With RPBE, we obtain for NiFe7N2 in P4/mmm a magnetic moment per atom of 1.83 μB per atom.
Calculations on β-Li2SO4 in #14 (-3% uniaxial strain along [010]) with SevenNet-l3i5 (machine-learned potential) yield a strain energy Es of 1.817 meV per atom and an applied uniaxial stress (σ > 0 for tension) of -1.559 GPa.
With PBE, we obtain for BaTiO2S in #6 (-1.6% uniaxial strain along [010]) a mh* (harmonic average over directions) of 0.721 m_0, a strain energy Es of 1.371 meV per atom and an applied uniaxial stress (σ > 0 for tension) of -1.453 GPa.
With PBEsol, we obtain for Hg4S3Se in P3m1 (remark: without LO-TO splitting) a maximum zone-center phonon frequency (no LO-TO splitting) of 275 cm^-1.
Calculations on HfMoN2 in #164 (P-3m1 order with 8% unlike pairs) with PBEsol yield a mean density of states in a window of roughly ±0.4 eV centred on EF of 0.407 states/eV per atom.
With r2SCAN, we obtain for InBBi2 in #160 a volume of 27.4 Å^3/atom.
With PBEsol, we obtain for wurtzite BAs in P63mc an εs of 9.8.
With HSE06, we obtain for an ultrathin sheet of MoS2 (+1% uniaxial strain in its plane, at right angles to a shortest lattice vector) an E_vac − E_VBM of 6.41 eV.